Computed values

* platinum palladium telluride (PtPdTe₄) (C2/m, No. 12): r2SCAN+D3(BJ) computed bandgap energy 0.0 eV